Calculated properties

LAK on r2SCAN geometries gives an In atom (bonded to 5 O; to 6 O without the defect; 2.69 Å from the defect) at an O vacancy (charge 0; the missing O was bonded to 4 In; nearest metals In at 1.8 Å, In at 2.0 Å, In at 2.4 Å, In at 2.7 Å and In at 3.9 Å) in amorphous InGaZnO_x (In/Ga/Zn molar ratio 10/1/1) (remark: such values missed their lab check, which had only other elements; a learned potential made the glass) a quadrupole coupling constant C_Q of ¹¹⁵In of 218 MHz.
LAK on r2SCAN geometries gives an In atom (bonded to 5 O; to 6 O without the defect; 2.88 Å from the defect) at interstitial H (charge -1; as H on metal; nearest metals In at 1.8 Å, In at 1.9 Å, In at 2.9 Å, In at 3.2 Å and In at 3.3 Å) in amorphous In-Ga oxide (In:Ga = 3:1) (remark: such values missed their lab check, which had only other elements; a learned potential made the glass; usually not the lowest form at this charge) a quadrupole coupling constant C_Q of ¹¹⁵In of -197 MHz.
LAK on r2SCAN geometries gives an In atom (bonded to 5 O; 3.84 Å from the defect) at an O vacancy with one H 2.3 Å away (charge -1; as H on metal; the missing O was bonded to 1 In and 2 Ga; the metals nearest to the vacant site are Ga at 1.5 Å, Zn at 1.6 Å, Zn at 2.3 Å, Ga at 2.5 Å and Ga at 3.0 Å) in amorphous InGaZnO4 (remark: such values missed their lab check, which had only other elements; a learned potential made the glass; metals trap two of the electrons, and in HSE06 such forms are almost never as stable as charge +1; the sign means little, as η is near 1) a quadrupole coupling constant C_Q of ¹¹⁵In of -129 MHz.
LAK on r2SCAN geometries predicts that an In atom (bonded to 5 O; 2.87 Å from the defect) at an O vacancy holding one H (charge +1; as H on metal; the missing O was bonded to 2 In and 2 Zn; nearest metals Zn at 2.0 Å, Zn at 2.0 Å, In at 2.2 Å, In at 2.9 Å and Zn at 3.2 Å) in amorphous indium zinc oxide with an atomic In:Zn ratio of 1:5 (remark: such values missed their lab check, which had only other elements; a learned potential made the glass) has a quadrupole coupling constant C_Q of ¹¹⁵In of 244 MHz.